First-principles data

[DFT-PBEsol] Al3Co5Fe4 in Imm2, no. 44: Fe3Al–Co3Al mixing energy (Fm-3m endmembers as reference) = -122.7 meV atom⁻¹, Poisson's ratio (Voigt–Reuss–Hill average) = 0.290, longitudinal sound speed in the polycrystalline material = 6.833 km/s, polycrystalline transverse sound velocity = 3.715 km/s, Debye temperature ΘD from the average sound velocity = 553.3 K